First-principles data

When InAuNi$_{2}$ [P4/mmm] (keeping the Pd$_{2}$AuIn lattice) is calculated with LDA, the magnetic moment is 0.00 μB/atom.

We ran MS2 on Al$_{2}$In$_{3}$P$_{3}$As$_{2}$ [Imm2] (remark: doubtful: it includes the strain energy of another functional's geometry) and found that its formation energy is -0.39 eV/atom.

We ran PBEsol on PdNaCsH$_{2}$ [R3m] (remark: doubtful: the cell is unstable against strain in DFT) and found that its elastic constant C11 is 7.82 GPa, its elastic constant C12 is 27.63 GPa, its elastic constant C13 is 9.00 GPa, its elastic constant C33 is 32.81 GPa and its elastic constant C44 is 5.10 GPa.

We ran PBEsol on Cs3KRb2Au3Cl3 [Cm] and found that its lowest optical phonon at the zone centre (negative if imaginary) is 28.00 cm⁻¹, its mean electronic relative permittivity is 3.190 and its long-wavelength refractive index (mean over directions) is 1.786.